Computed values

With r²SCAN+rVV10 on rescaled r²SCAN geometries, we obtain for interstitial C in metallic rhodium (Rh) (Fm-3m, No. 225) (lowest-energy site, C coordinated by 6 Rh, C from CH$_4$ with H$_2$ released) (remark: the same calculation in r2SCAN missed its lab check on heats of solution) a heat of solution without zero-point correction of 2.25 eV and a solution energy with zero-point vibrational energy (ZPVE) evaluated at the r2SCAN level of 1.68 eV. With HSE06, we obtain for the complex formed by a vacancy on the N sublattice and a substitutional Fe impurity at the Ga site in wurtzite gallium(III) nitride (P6$_3$mc, No. 186) (charge +1, spin 5/2, about Cs symmetry, nucleus: N with 1 Fe at 1.94 Å and 3 Ga at 1.95 to 1.96 Å, 1.94 Å from the atom with the most spin) a local p-channel spin population (PAW-sphere projection) of 0.106 electrons.